First-principles data

B4Ru4Sc (I4_1/acd, No. 142) was studied in r²SCAN, where its density equals 8.13 g/cm³, its energy above competing phases equals 61 meV/atom, its cohesive energy equals 6.50 eV/atom and its states at Fermi level equals 0.80 per eV per atom.